DFT results

With r2SCAN, we obtain for hexagonal Hf<sub>3</sub>NiCu<sub>2</sub>Zn<sub>3</sub> in P-62m, No. 189 an optical dielectric constant (real part, 633 nm) of 3.0 and an imaginary dielectric function ε<sub>2</sub>(633 nm) of 25.

With r2SCAN, we obtain for tetragonal HfNi<sub>6</sub>Sn in P4/mmm, No. 123 an optical dielectric constant (real part, 633 nm) of -14 and an imaginary dielectric function ε<sub>2</sub>(633 nm) of 28.

With r2SCAN, we obtain for tetragonal Ca<sub>2</sub>Pd<sub>4</sub>Sn<sub>3</sub>As in P-4m2, No. 115 an optical dielectric constant (real part, 633 nm) of -9.6 and an imaginary dielectric function ε<sub>2</sub>(633 nm) of 9.5.

Calculations on hexagonal Gd<sub>2</sub>Tl in P6<sub>3</sub>/mmc, No. 194 with r2SCAN yield an optical dielectric constant (real part, 633 nm) of 0.03 and an imaginary dielectric function ε<sub>2</sub>(633 nm) of 17.

Calculations on tetragonal LaTaNbIr<sub>2</sub> in I-4m2, No. 119 with r2SCAN yield an optical dielectric constant (real part, 633 nm) of 7.7 and an imaginary dielectric function ε<sub>2</sub>(633 nm) of 23.

With r2SCAN, we obtain for rhombohedral Ti<sub>5</sub>C<sub>4</sub>N in R-3m, No. 166 an optical dielectric constant (real part, 633 nm) of 12 and an imaginary dielectric function ε<sub>2</sub>(633 nm) of 17.

Calculations on orthorhombic CrCoRh<sub>2</sub> in Pmmm, No. 47 with r2SCAN yield an optical dielectric constant (real part, 633 nm) of -11 and an imaginary dielectric function ε<sub>2</sub>(633 nm) of 28.

With r2SCAN, we obtain for MoNi12Ge3 in P4/mmm an optical dielectric constant (real part, 633 nm) of -12 and an imaginary dielectric function ε<sub>2</sub>(633 nm) of 31.